First-principles data

GaN, (Mn_Ga–Nᵢ) defect complex, charge 0, spin 5/2, about C1 symmetry, nucleus: Ga with 4 N at 1.91 to 1.96 Å, 3.38 Å from the atom with the most spin by PBEsol on HSE06 geometries (remark: a state with opposed spins is lower; not HSE06's ground state; the isotropic part lacks core polarization) => A_iso(⁶⁹Ga) 39.9 MHz, ⁶⁹Ga anisotropic hyperfine parameter b (A∥ = a + 2b) 4.91 MHz
β-Ga2O3 in C2/m, Os on Ga's site, charge +1, spin 1, on the Ga site with 6 O at a mean 2.00 Å, about Cs symmetry, nucleus: Ga with 4 O at 1.82 to 1.88 Å, 3.38 Å from the atom with the most spin, mean of 2 alike by PBEsol on HSE06 geometries (remark: the isotropic part lacks core polarization) => A_iso(⁶⁹Ga) 26.0 MHz, ⁶⁹Ga anisotropic hyperfine parameter b (A∥ = a + 2b) 1.96 MHz
GaP, Sn_P center, charge 0, spin 1/2, about C1 symmetry, nucleus: Ga with 3 P at 2.35 to 2.36 Å and 1 Sn at 2.52 Å, 2.52 Å from the atom with the most spin by r²SCAN on HSE06 geometries (remark: the isotropic part lacks core polarization; in a test radical the isotropic part was over 25% off the all-electron value) => A_iso(⁶⁹Ga) -38.5 MHz, ⁶⁹Ga anisotropic hyperfine parameter b (A∥ = a + 2b) -0.83 MHz
GaAs, vanadium substituting for Ga, charge 0, spin 1, about Td symmetry, nucleus: Ga with 4 As at 2.45 to 2.46 Å, 4.02 Å from the atom with the most spin, mean of 12 alike by HSE (remark: the isotropic part lacks core polarization) => A_iso(⁶⁹Ga) 23.7 MHz, ⁶⁹Ga anisotropic hyperfine parameter b (A∥ = a + 2b) 0.86 MHz